DFT-LDA gives CuGa2PS2 (space group I-4m2) an elastic Debye temperature of 396.4 K.